First-principles data

compound & symmetry & method & largest local d moment surviving at long times in the paramagnet [μB] & maximum instantaneous local moment of a d shell [μB] & mass enhancement factor \\
\hline
Ni3Al & I4/mmm & PBEsol+DMFT & 0.206 & 1.012 & 1.648 \\